Calculated properties

ZnSrO2 in P4/mmm
functional: PBEsol+SOC
density of states within about 0.2 eV of the Fermi level: 0.090 states/eV per atom

SnTe3 in P4/nmm
functional: r²SCAN-L
density of states within about 0.2 eV of the Fermi level: 0.469 states/eV per atom